Simulation summary

When HoTaO4 (space group C2/c) is calculated with r²SCAN, the mean atomic volume is 12 Å³ per atom.